Calculated properties

| crystal | symmetry | system | method | Mo magnetic moment [μ_B] |
|---|---|---|---|---|
| Ir | Fm-3m | molybdenum as a solute on the (111) face, unreconstructed stepped (332) surface, 12.5 Å wide terraces, close-packed B steps with triangular microfacets, one first-layer Ir at the step bottom replaced by Mo every 8.1 Å along the step | PBEsol | 0.0 |